First-principles data

rhombohedral In4Al4P4Sb3As (R3m, No. 160) by AM05 => calculated smallest direct gap 0.287 eV
trigonal BAl7N8 (P3m1, No. 156) by GGA-PBE => electron effective mass 0.36 electron masses
trigonal Ba2SrNb3O9 (P-3m1, No. 164) by SevenNet-l3i5 (machine-learned potential) => volume 14.1 Å³ per atom
rhombohedral Cs3Rb5O4 (R3m, No. 160) by SevenNet-0 (machine-learned potential) (remark: doubtful: it relaxed to a cell whose proportions differ from the given one's by over 8%) => volume 38.7 Å³ per atom
EuSrNb4O12 (Amm2) by PBE+U => largest spin moment on one atom 6.680 μB
Cu6TaNbTe8 (P-42m), -0.8% biaxial strain in the (110) plane by GGA-PBEsol => energy relative to the unstrained cell 0.822 meV/atom, mean in-plane stress, positive in tension -0.618 GPa
tetragonal Pb2ZrNbO6 (P4mm, No. 99), ε_biax = -1.2% in the (001) plane by r²SCAN => calculated band gap 0.00 eV
Ba2Hf2N3F3 (P4mm) by LDA => density of states within about 0.2 eV of the Fermi level 0.120 states/eV per atom
orthorhombic LaYPt4Si4 (Cmmm, No. 65), uniaxial [100] strain of +0.5% by r²SCAN => volume 18.2 Å³ per atom
h-boron nitride (P6_3/mmc, No. 194), relaxed from P63/mmc by r²SCAN (remark: doubtful: it includes the strain energy of another functional's geometry) => energy relative to the Fmm2 structure 0.320 meV/atom
rhombohedral GeScInTe4 (R3m, No. 160) by LDA => lowest optical phonon at the zone centre (negative if imaginary) 21.76 cm⁻¹
tetragonal Sc4YN5 (I4/mmm, No. 139) by GGA-PBE => shear modulus (Hill average) 142.2 GPa, Young's modulus (Hill average) 339.5 GPa, elastic constant C11 377.6 GPa, elastic constant C12 76.90 GPa, elastic constant C13 97.16 GPa, elastic constant C33 363.5 GPa